Crystal & Symmetry & Functional & Result & measured \\
\hline
ZrGa$_2$Br$_4$Cl$_2$ & C2/m, #12 & r2SCAN+rVV10 & hole effective mass at 18 degrees from the direction perpendicular to the ab plane 0.78 m_0; hole effective mass at 18 degrees from the crystallographic a direction 2.0 m_0; m*$_h$,b 2.8 m_0 & - \\
MgAg$_2$F$_8$ & P2$_1$/c, #14 & r²SCAN & m*$_h$,b 1.4 m_0; hole mass along an axis tilted 25° from [101] 16 m_0 & - \\
Sc$_2$TlCsBr$_8$ & R-3, #148 & r2SCAN+rVV10 & valence-band hole effective mass within the ab plane 6.3 m_0; c-axis hole effective mass 31 m_0 & - \\
Rb3NaCe2Te6 & C2/m & r2SCAN+rVV10 & hole effective mass at 3 degrees from the direction perpendicular to the ab plane 10 m_0; hole mass m$_h$ (⊥ to that direction) 1.9 m_0 & - \\
HgPuI3 & P-1 & r2SCAN+rVV10 & m*$_h$ (∥ [11−1]) 1.1 m_0; hole mass along an axis tilted 12° from [111] 10 m_0; hole mass along an axis tilted 4° from [1−10] 23 m_0 & - \\
CsGdZnTe3 & Cmcm & r2SCAN+rVV10 & hole eff. mass (a direction) 0.21 m_0; c-axis hole effective mass 1.7 m_0; m*$_h$,b 2.5 m_0 & - \\
Cs2Ag2HfS4 & C222 & r2SCAN+rVV10 & hole eff. mass (a direction) 0.62 m_0; c-axis hole effective mass 0.70 m_0 & - \\
MnTe & Pnma, #62 & r2SCAN+rVV10 & hole eff. mass (a direction) 1.4 m_0; m*$_h$,b 1.6 m_0; c-axis hole effective mass 1.7 m_0 & MnTe (hexagonal, P63/mmc): hole mass 0.25 m_e (in the basal plane), hole mass 1 m_e (along c, 80 K, p-type, low resistivity, infrared reflectance) \\
MoLiS$_2$ & P-1, #2 & r²SCAN & hole effective mass at 12° from the b axis 2.5 m_0; hole effective mass at 14 degrees from the direction perpendicular to the ab plane 5.6 m_0; hole mass 7° off the bc-plane normal 38 m_0 & - \\
CdSe & P4$_2$/mnm, #136 & r2SCAN+rVV10 & valence-band hole effective mass within the ab plane 1.3 m_0; c-axis hole effective mass 1.2 m_0 & CdSe (P63mc): hole mass 1.1 m_e (along c); CdSe (wurtzite, P63mc): hole mass 0.45 m_e (in the basal plane, A valence band) \\
C2H3AgN6O2 & P21/c & r2SCAN+rVV10 & m*$_h$,b 6.6 m_0; m$_h$* (4° from c) 13 m_0 & - \\
AgLaBaTe$_2$Se & Cmcm, #63 & r2SCAN+rVV10 & hole eff. mass (a direction) 0.59 m_0; m*$_h$,b 0.68 m_0; c-axis hole effective mass 1.4 m_0 & - \\